Ti2Nb2C3 [C2/m] / r2SCAN / elongation of the equilibrium shape: 1.07 / flatness of the equilibrium shape: 1.05 / share of the equilibrium shape on its main form of face: 63 % / mean surface energy of the equilibrium shape: 2.126 J/m² / formation energy of a 5 nm particle: -0.584 eV per atom / sphericity of the equilibrium shape: 0.83
FeSi2Tb2 [C2/m] / r2SCAN+rVV10 / elongation of the equilibrium shape: 1.18 / flatness of the equilibrium shape: 1.164 / share of the equilibrium shape on its main form of face: 25 % / mean surface energy of the equilibrium shape: 1.51 J/m² / formation energy of a 5 nm particle: -0.480 eV per atom / sphericity of the equilibrium shape: 0.92
Hg2Li5Sn [I4/mmm] / r2SCAN+rVV10 / elongation of the equilibrium shape: 1 / flatness of the equilibrium shape: 1.02 / share of the equilibrium shape on its main form of face: 38 % / mean surface energy of the equilibrium shape: 0.739 J/m² / formation energy of a 5 nm particle: -0.298 eV per atom / sphericity of the equilibrium shape: 0.95
AlS [P63/mmc] / r2SCAN+rVV10 / elongation of the equilibrium shape: 1 / flatness of the equilibrium shape: 7.16 / share of the equilibrium shape on its main form of face: 75 % / mean surface energy of the equilibrium shape: 0.30 J/m² / formation energy of a 5 nm particle: -0.919 eV per atom / sphericity of the equilibrium shape: 0.53
ThCr2Si2-type BaP2Zn2 / r2SCAN / elongation of the equilibrium shape: 1 / flatness of the equilibrium shape: 1.308 / mean surface energy of the equilibrium shape: 0.55 J/m² / formation energy of a 5 nm particle: -0.720 eV per atom / sphericity of the equilibrium shape: 0.87
scandium orthoaluminate perovskite [Pnma] / r2SCAN / elongation of the equilibrium shape: 1.02 / flatness of the equilibrium shape: 1.1 / mean surface energy of the equilibrium shape: 1.744 J/m² / formation energy of a 5 nm particle: -3.437 eV per atom
AlIr2Nb [P4/mmm] / r2SCAN / elongation of the equilibrium shape: 1 / flatness of the equilibrium shape: 1.07 / mean surface energy of the equilibrium shape: 2.66 J/m² / formation energy of a 5 nm particle: -0.569 eV per atom / sphericity of the equilibrium shape: 0.96
AlNZr3 [Cmcm] / r2SCAN / elongation of the equilibrium shape: 1.01 / flatness of the equilibrium shape: 1.05 / share of the equilibrium shape on its main form of face: 29 % / mean surface energy of the equilibrium shape: 1.977 J/m² / formation energy of a 5 nm particle: -0.822 eV per atom / sphericity of the equilibrium shape: 0.95
GeK2Pd2 [R-3m] / r2SCAN+rVV10 / elongation of the equilibrium shape: 1 / flatness of the equilibrium shape: 2.81 / share of the equilibrium shape on its main form of face: 54 % / mean surface energy of the equilibrium shape: 0.32 J/m² / formation energy of a 5 nm particle: -0.164 eV per atom / sphericity of the equilibrium shape: 0.78
AsS2Sc3 [Immm] / r2SCAN / elongation of the equilibrium shape: 1.02 / flatness of the equilibrium shape: 1.001 / mean surface energy of the equilibrium shape: 0.65 J/m² / formation energy of a 5 nm particle: -1.841 eV per atom / sphericity of the equilibrium shape: 0.81
Sc2AlSi [Amm2] / r2SCAN+rVV10 / elongation of the equilibrium shape: 1.06 / flatness of the equilibrium shape: 1.14 / share of the equilibrium shape on its main form of face: 53 % / mean surface energy of the equilibrium shape: 1.464 J/m² / formation energy of a 5 nm particle: -0.429 eV per atom / sphericity of the equilibrium shape: 0.90
Ga3LaRu [Pm-3m] / r2SCAN+rVV10 / elongation of the equilibrium shape: 1 / flatness of the equilibrium shape: 1 / mean surface energy of the equilibrium shape: 1.527 J/m² / formation energy of a 5 nm particle: -0.356 eV per atom / sphericity of the equilibrium shape: 0.98
Sc2CoIr5B2 [P4/mbm] / r2SCAN / elongation of the equilibrium shape: 1 / flatness of the equilibrium shape: 1.11 / mean surface energy of the equilibrium shape: 2.399 J/m² / formation energy of a 5 nm particle: -0.500 eV per atom / sphericity of the equilibrium shape: 0.95
Hf3Ni7Si4 [C2/m] / r2SCAN / elongation of the equilibrium shape: 1 / flatness of the equilibrium shape: 1.03 / share of the equilibrium shape on its main form of face: 29.3 % / mean surface energy of the equilibrium shape: 2.18 J/m² / formation energy of a 5 nm particle: -0.524 eV per atom / sphericity of the equilibrium shape: 0.94
N8Y5Zr3 [R-3m] / r2SCAN / elongation of the equilibrium shape: 1.01 / flatness of the equilibrium shape: 1 / share of the equilibrium shape on its main form of face: 100 % / mean surface energy of the equilibrium shape: 1.316 J/m² / formation energy of a 5 nm particle: -1.806 eV per atom / sphericity of the equilibrium shape: 0.81
nickel(II) chromate [Cmcm] / r2SCAN / elongation of the equilibrium shape: 1.16 / flatness of the equilibrium shape: 1.4 / share of the equilibrium shape on its main form of face: 45 % / mean surface energy of the equilibrium shape: 0.69 J/m² / formation energy of a 5 nm particle: -1.588 eV per atom / sphericity of the equilibrium shape: 0.91